formula & case & functional & remark & quadrupole coupling C_Q of ⁶⁷Zn [MHz] \\
\hline
InGaZnO4 in a low-density amorphous state at 5.24 g/cm³ & Zn atom (bonded to 4 O at 1.95 to 1.98 Å), quenched sample no. 8, free of defects & LAK on r2SCAN geometries & such values missed their lab check; a learned potential made the glass & 16.9 \\